clean m-ZrO2(-111), surface Zr atom (bonded to 6 O, and to I of the adsorbate; 1.3 Å below the adsorbate-free surface's top heavy atom; one of 3 alike) beside reacted SiH2I2 (split into H2ISi (on O and Zr) and I (on Zr)), coverage 0.75 per nm² | HSE06 ΔSCF on r²SCAN+rVV10 geometries (remark: its lab check passed, but had no case like this; other products may be lower; less sure for a transition metal in a compound) | Zr 3d5/2 chemical shift referenced to the substrate's own Zr 3d5/2 line: -0.05 eV